Calculated properties

Crystal & Case & Functional & Remark & Ground-state intrinsic atomic orbital (IAO) charge on the silicon atom [e] \\
\hline
SiO₂ on polar Al₀.₂₅Ga₀.₇₅N surfaces & added Si atom (bonded to 4 N at 1.72 to 1.97 Å; 1.6 Å into the Al0.25Ga0.75N from the interface at the metal face (0001) of Al0.25Ga0.75N) at a Ga dangling bond (backed by three N) with Si in place of the Ga (charge +2; 1.6 Å into the Al0.25Ga0.75N from the interface at the metal face (0001) of Al0.25Ga0.75N) in a stack & HSE06 & one small model of the interface & 1.49 \\
SiO₂/Si(111) (model 2) & Si atom (bonded to 3 Si at 2.31 Å; 0.0 Å from the defect's centre; 1.5 Å into the Si from the interface) at a Si dangling bond (backed by three Si, a centre of the Pb family) (charge +1; 1.5 Å into the Si from the interface) in a stack & HSE06 & one small model of the interface & 0.27 \\
all-amorphous HfO₂-on-SiO₂ stack & Si atom (bonded to 4 O at 1.58 to 1.72 Å; 4.2 Å from the defect's centre; 0.9 Å into the amorphous SiO2 from the interface) at interstitial H (charge +1; 0.9 Å into the amorphous SiO2 from the interface) in a stack & HSE06 & one small model of the interface & 1.75 \\
SiO₂ over Si₃N₄ & Si atom (bonded to 3 O at 1.63 to 1.67 Å and 1 Si at 2.48 Å; 1.3 Å from the defect's centre; 5.3 Å into the amorphous SiO2 from the other interface) at an O vacancy (charge 0; 5.1 Å into the amorphous SiO2 from the interface) in a stack & HSE06 & one small model of the interface & 1.41 \\